Simulation summary

[rev-vdW-DF2] Al(C2H5) adsorbed on Al-terminated NiAl(100) (remark: this method missed its lab check): E_form (ref. Al(s), CH₄(g), H₂(g)) = 0.18 eV
[rev-vdW-DF2] CCCHC(CF₂)O on the Al/Cu-terminated (101) facet of the θ phase of CuAl₂ (remark: this method missed its lab check): formation energy w.r.t. CH₄(g) + H₂O(g) + HF(g) + H₂(g) = 7.98 eV
[HISS] Si vacancy near the interface of a HfO₂/SiO₂ stack on Si(110), 0.6 Å into the Si from interface 4, the lower (110) face of Si against SiO2, at a site bonded to 1 O + 3 Si, Fermi level at the VBM of Si, against Si (remark: one site in one model; the defect moves or rebonds away from this site; includes a wider rearrangement of the stack; not converged with the cell's size; not checked against measurements): defect formation energy in charge state -2 = 6.60 eV
[DD-PBE0] O vacancy in amorphous In–Sn–Zn–O with a cation ratio In:Sn:Zn of 4:1:1, averaged over sites, Fermi level at E_C, chemical potential from ½O₂ (remark: a learned potential made the glass; not checked against measurements; some of its traps are shallow in r2SCAN, and may ionise in a larger cell; at some sites another trap is over 1 eV lower): formation energy in charge state 0 = 3.23 eV